| Compound | Symmetry | Case | Theory | Result | observed |
|---|---|---|---|---|---|
| trigonal InLiP2Se6 | P-31c, no. 163 | - | r²SCAN+rVV10 | density 4.55 g/cm³; cohesive energy 3.29 eV/atom | - |
| tetragonal HgRb2O2 | I4/mmm, no. 139 | - | DFT (PBE) | density 5.19 g/cm³; cohesive energy 2.64 eV/atom | - |
| monoclinic Co2ZnNa2O5 | C2/m, no. 12 | - | r2SCAN meta-GGA | density 5.47 g/cm³; energy above competing phases 35 meV/atom; cohesive energy 4.29 eV/atom | - |
| V5Co2Ir | P-4m2 | - | r2SCAN meta-GGA | density 9.38 g/cm³; cohesive energy 5.26 eV/atom; states at Fermi level 0.87 per eV per atom | - |
| calcite-type MnCO3 | - | - | r2SCAN meta-GGA | density 3.73 g/cm³; cohesive energy 5.61 eV/atom | density = 3.7 g/cm³ (rhodochrosite, at STP) |
| monoclinic CrO2Cl2 | P21, no. 4 | - | DFT (PBE) | density 1.72 g/cm³; energy above competing phases -63 meV/atom; cohesive energy 3.93 eV/atom | - |
| cubic Al4Os8Ta3Hf | Pm-3m, no. 221 | spin polarization neglected | r2SCAN meta-GGA | density 16.30 g/cm³; cohesive energy 7.49 eV/atom; states at Fermi level 0.32 per eV per atom | - |
| monoclinic Cd2B2O5 | C2, no. 5 | - | r2SCAN meta-GGA | density 5.17 g/cm³; energy above competing phases 21 meV/atom; cohesive energy 5.23 eV/atom | - |
| tetragonal Th2YSiN5 | P4/ncc, no. 130 | - | r2SCAN meta-GGA | density 8.41 g/cm³; energy above competing phases 31 meV/atom; cohesive energy 6.67 eV/atom | - |
| hexagonal OsNbSi | P-62m, no. 189 | - | DFT (PBE) | density 11.44 g/cm³; cohesive energy 7.20 eV/atom; states at Fermi level 0.84 per eV per atom | - |
| cubic ordered Li2Ba0.5Sr0.5 | F-43m, no. 216 | - | r2SCAN meta-GGA | density 2.03 g/cm³; energy above competing phases 14 meV/atom; cohesive energy 1.68 eV/atom; states at Fermi level 0.68 per eV per atom | - |
| orthorhombic Ag3Cu2Ru2Y12 | Immm, no. 71 | - | r2SCAN meta-GGA | density 5.85 g/cm³; energy above competing phases 80 meV/atom; cohesive energy 4.33 eV/atom; states at Fermi level 0.95 per eV per atom | - |
| hexagonal OsThC6 | P6/mmm, no. 191 | - | r²SCAN+rVV10 | density 8.50 g/cm³; energy above competing phases 97 meV/atom; cohesive energy 7.72 eV/atom; states at Fermi level 0.39 per eV per atom | - |
| monoclinic CdZr8Sc | P21/m, no. 11 | - | r2SCAN meta-GGA | density 6.37 g/cm³; energy above competing phases 42 meV/atom; cohesive energy 5.08 eV/atom; states at Fermi level 0.74 per eV per atom | - |
| rhombohedral Fe3MgO6 | R3, no. 146 | - | r²SCAN+U | density 4.74 g/cm³; states at Fermi level 0.36 per eV per atom | - |
| TeO2 | Fm-3m | - | r²SCAN+D4 | density 7.03 g/cm³; energy above competing phases 423 meV/atom | TeO2 (paratellurite, P41212): density = 5.9 g/cm³ (single crystal, 293 K) |